HSE06 predicts that Fe_i in rutile stannic oxide (space group P42/mnm) (defect charge +3, spin magnetic moment 5 μ_B) has a Fe-O bond length (2 nearest O atoms) of 1.89 Å, a Fe–O bond-stretching force constant (2 nearest O neighbours) of 11.8 eV/Å², a Fe–O distance (3rd to 6th nearest O atoms) of 2.09 Å and a radial force constant per pair for the 3rd to 6th shortest Fe–O distances of 1.6 eV/Å².